{"formula": "low-density amorphous InGaZnO₄ (4.75 g/cm³)", "case": "Ga atom (bonded to 4 O; 3.33 Å from the defect) at an O vacancy (charge +2; the missing O was bonded to 1 In and 2 Ga; nearest metals Ga at 1.9 Å, Ga at 2.0 Å, In at 2.4 Å, Ga at 3.3 Å and Ga at 3.5 Å)", "xc": "HSE06 on r²SCAN geometries", "remark": "such values missed their lab check; a learned potential made the glass", "⁷¹Ga QCC (C_Q) [MHz]": 7.3}
{"formula": "amorphous SiO₂ with a surface OH density of 4.1 nm⁻²", "case": "band of the O-C stretch of CH3 bonded to O (mixed with the skeletal bend at Si bonded to C and three O; Si-O stretch of O bonded to C and Si; the higher in wavenumber of 2 such; one mode per cell) at the reacting site after the step O-H* + SiPh(OMe)3 → O-SiPh(OMe)2* + MeOH, simulation cell of 1.5 nm²", "xc": "rev-vdW-DF2", "remark": "not checked against measurements; one small patch, and a learned potential made the glass; the product may have lower forms", "infrared intensity per cell for polarization perpendicular to the surface [km/mol]": 67}
{"formula": "bare Ru(0001) surface", "case": "reaction HfCp(NMe2)3 → Hf(C5H5)(NMe2)2* + NMe2* (HfCp(NMe2)3 = (cyclopentadienyl)tris(dimethylamido)hafnium) at a full inhibitor layer of hexanethiol (bound by HexSH → C6H13S* + ½ H2; 5.7 per nm²), supercell area 1.57 nm², p_gas = 10 Pa", "xc": "transition-state theory on r²SCAN+rVV10", "remark": "not checked against measurements; a structure isn't fully relaxed; a surface atom is drawn up, over an unknown barrier; from a constrained structure, not a true saddle; the final products' energy is unknown; the inhibitors move aside, over an unknown barrier; with estimated vibrations", "log10 of net reaction events per site per second at 150 °C, disregarding competing reactions": -87.3, "log10 of net reaction events per site per second at 250 °C, disregarding competing reactions": -72.0, "log10 of net reaction events per site per second at 350 °C, disregarding competing reactions": -61.5}
{"formula": "Si(100)-(2×1) with two H per dimer, one on each dimer atom", "case": "reaction Si-H* + EtOH → Si-OEt* + H2 (EtOH = ethanol), supercell area 1.18 nm², p_gas = 10 Pa", "xc": "transition-state theory on rev-vdW-DF2//r²SCAN+rVV10", "remark": "this method missed its lab check on sticking probabilities; with estimated vibrations", "log10 of net reaction events per site per second at 150 °C, disregarding competing reactions": -11.4, "log10 of net reaction events per site per second at 250 °C, disregarding competing reactions": -9.1, "log10 of net reaction events per site per second at 350 °C, disregarding competing reactions": -7.6, "log10 of net reaction events per site per second at 450 °C, disregarding competing reactions": -6.4}
{"formula": "baddeleyite-type hafnium oxide", "case": "Au on the Hf site, charge 0, spin 1/2, about C1 symmetry, nucleus: O with 1 Au at 1.98 Å and 2 Hf at 2.09 to 2.13 Å, 2.77 Å from the atom with the most spin", "xc": "HSE06", "remark": "this charge is never the stable one", "¹⁷O A-tensor eigenvalue of smallest magnitude [MHz]": -2.24, "principal component of A(¹⁷O) with the second-largest magnitude [MHz]": -2.34, "¹⁷O A-tensor eigenvalue of largest magnitude [MHz]": -12.3, "core correction A_1c to the ¹⁷O Fermi-contact hyperfine coupling [MHz]": 2.57}